* amorphous In-Zn-O with In:Zn = 1:3, O atom (bonded to 4 Zn; 2.77 Å from the defect) at an O vacancy holding one H (charge -1; as H on metal; the missing O was bonded to 1 In and 3 Zn; nearest metals Zn at 1.3 Å, In at 2.0 Å, Zn at 2.1 Å, Zn at 2.3 Å and Zn at 3.1 Å): DFT-r2SCAN (remark: such values missed their lab check; a learned potential made the glass; it may ionize in a larger cell; metals trap two of the electrons, and in HSE06 such forms are almost never as stable as charge +1) quadrupole coupling C_Q of ¹⁷O -2.23 MHz, field-gradient asymmetry η 0.89
* amorphous In-Zn-O with In:Zn = 1:5, O atom (of a hydroxyl; neighbours Zn at 1.99 Å (which has 4 O), Zn at 2.07 Å (4 O), In at 2.17 Å (5 O); H at 1.022 Å; 1.02 Å from the defect) at interstitial H (charge +1; as a hydroxyl; nearest metals Zn at 2.4 Å, Zn at 2.5 Å, Zn at 2.5 Å, Zn at 2.6 Å and In at 2.7 Å): LAK on r2SCAN geometries (remark: such values missed their lab check; a learned potential made the glass) quadrupole coupling C_Q of ¹⁷O -3.58 MHz, field-gradient asymmetry η 0.47